MgZnSnSiN4 (I-4) by DFT (PBE) -> mixing energy relative to Mg₂SnSiN₄ and Zn₂SnSiN₄ in the I4̄ structure -5.414 meV per atom